Mg<sub>2</sub>AlNb<sub>6</sub>C<sub>3</sub> [No. 8] by HSE06 => electronic density of states near the Fermi level (within about 0.4 eV) 0.337 states/eV per atom, G<sub>VRH</sub> 95.91 GPa, Hill Young's modulus E<sub>H</sub> 238.4 GPa, maximum zone-centre phonon frequency ω<sub>max</sub> of the modelled cell 669.5 cm⁻¹, VRH Poisson's ratio 0.243, polycrystalline longitudinal sound velocity 6.817 km/s
BaCuBi (11-20) surface [No. 187], d<sub>slab</sub> = 11.6 Å by PBEsol => surface energy per unit area 0.69 J m-2
Ta3Si2 [P4/mbm] by LDA => electronic density of states near the Fermi level (within about 0.4 eV) 0.538 states/eV per atom
FeGeO3 clinopyroxene [C2/c], (001) surface, 5.0 Å film by HSE12 => total magnetic moment per atom 0.80 μB per atom
Rb<sub>2</sub>Na<sub>3</sub>Br<sub>5</sub> (010) surface [No. 12], d<sub>slab</sub> = 8.9 Å by r2SCAN => IP 5.74 eV
Sc3InAl2N6 [Pmmm], neutral N interstitial, 48-atom cell by HSE06 => calculated widest band gap in the vicinity of the Fermi level 1.496 eV, calculated E<sub>LUMO</sub> − E<sub>HOMO</sub> 1.496 eV, net spin magnetization integrated over the cell 1 μ_B, max. atomic spin moment m<sub>s</sub> 0.219 μ_B
PuSb [Fm-3m], (001) surface, 12.3 Å film by PBEsol => mean nearest-neighbour distance 3.047 Å, slab thickness between the outermost nuclei 9.518 Å, closest atom–atom distance 3.022 Å
In<sub>3</sub>Ga<sub>2</sub>Al<sub>3</sub>As<sub>8</sub> [No. 8], Al<sub>In</sub>[0] (site 2 of 3), calculated in a cell of 48 atoms by r2SCAN => calculated widest band gap in the vicinity of the Fermi level 0.688 eV, calculated E<sub>LUMO</sub> − E<sub>HOMO</sub> 0.688 eV
ZrMoSi4C6 [Pmm2] by PBEsol => electronic density of states near the Fermi level (within about 0.4 eV) 0.191 states/eV per atom
CoTi<sub>2</sub>Se<sub>4</sub>, (110) surface slab, thickness ≈ 10 Å by optPBE-vdW => work function φ 4.96 eV
half-Heusler TiIrAs by ωB97X => calculated widest band gap in the vicinity of the Fermi level 5.981 eV, calculated E<sub>LUMO</sub> − E<sub>HOMO</sub> 5.981 eV
Cd<sub>2</sub>ZnSe<sub>3</sub>, (110) surface slab, ~8 Å thick ({21-30} of the parent hexagonal lattice), outermost Se replaced by S by PBEsol => IP 5.88 eV